First-principles data

* OH-covered SiO2 (0001) surface (α-quartz model) with 9.7 silanediol-type hydroxyls per nm², counted as OH, etch step (*O)2SiF(OH) + HF(g) + H2O(g) → (*O)SiF2(OH) + *OH + H2O(g) (HF breaking the Si-O back bond, with H2O as the proton's relay), 1.44 nm² slab cell: ωB97M-V//r²SCAN+rVV10 (remark: not checked against measurements) joint adsorption energy of both molecules prior to reaction, with negative values for bound states -0.94 eV, net reaction energy including product desorption, relative to the separated reactants 0.32 eV, overall reaction energy at the most favorable site found, separated reactants to separated products -0.33 eV, reaction energy to the adsorbed products, referenced to the separated reactants, excluding desorption -0.23 eV